At the DFT (r2SCAN) level, N on C's site next to a vacancy of Si in 4H-SiC (P63mc) (on the hexagonal site of C and the quasi-cubic site of Si, net spin 1 μB at charge 0 and 2 μB at charge -1) (remark: may be a broken-symmetry spin state; such values missed their lab check) shows a relaxation energy (charge 0, from the geometry of charge -1) of 0.24 eV, a Huang Rhys factor (charge 0, from the geometry of charge -1) of 3.4, an effective phonon energy (charge 0, along the 0/-1 configuration coordinate) of 58 meV, a relaxation energy (charge -1, from the geometry of charge 0) of 0.24 eV, a Huang Rhys factor (charge -1, from the geometry of charge 0) of 3.4 and an effective phonon energy (charge -1, along the 0/-1 configuration coordinate) of 58 meV.
According to hybrid DFT (HSE06), the B_Al-H_i associate in wurtzite AlN (μ_tot(q = 0) = 1 μB, μ_tot(q = -1) = 0 μB, q = 0 in a metastable atomic configuration) (remark: one charge is never the lowest (negative U); such values missed their lab check) has a relaxation energy (charge 0, from the geometry of charge -1) of 0.82 eV, a Huang Rhys factor (charge 0, from the geometry of charge -1) of 12, an effective phonon energy (charge 0, along the 0/-1 configuration coordinate) of 59 meV, a relaxation energy (charge -1, from the geometry of charge 0) of 0.86 eV, a Huang Rhys factor (charge -1, from the geometry of charge 0) of 12 and an effective phonon energy (charge -1, along the 0/-1 configuration coordinate) of 63 meV.